Computed values

With DFT (r2SCAN), we obtain for AgCu4F7 [Imm2] an electron effective mass along [100] of 5.0 m_0, an electron effective mass along b of 10 m_0 and an electron effective mass along the c axis of 23 m_0.